Calculated properties

Task: estimate the r²SCAN+rVV10 result for the reaction MoH(C5H5)2* + H2 → MoH2(C5H5)* + CpH on amorphous SiO2 with 4.1 OH per nm², carrying the product of O-H* + MoCp2H2 → O-MoH(C5H5)2* + H2 (slab cell with a surface area of 1.45 nm²) (remark: not checked against measurements; from a constrained structure, not a true saddle; one patch of a glass that a learned potential made; the precursor's own reaction is doubtful; the slab has a lower form).
Answer: activation barrier (from the adsorbed state) 1.87 eV and transition-state energy (relative to the separated reactants) 1.73 eV

Task: estimate the HSE06-D3(BJ)//r²SCAN+rVV10 with a CCSD(T) cluster correction result for the etch step H2O2(g) → H2O (near the surface, with no covalent bond to it) + O (on its neighbour Si and the site's own Si), with the surface's Si-Si (the named bond) parted (the first reaction of H2O2 near the Si-Si back bond of (*Si)2Si(OH)2; once the site has reacted with 1 H2O) on Si(100)-(2×1), with one H on each dimer atom (1.18 nm² cell) (remark: r2SCAN+rVV10 missed its lab check on barriers; another bond may react more easily).
Answer: activation barrier (from the adsorbed state) 1.05 eV, transition-state energy (relative to the separated reactants) 0.50 eV and reverse barrier 6.41 eV